DFT results

According to r2SCAN+U+rVV10, Rb2NiBr6 (Fm-3m) has a nearest neighbours (Ni–Br) of 2.44 Å and a nearest neighbours (Rb–Br) of 3.59 Å.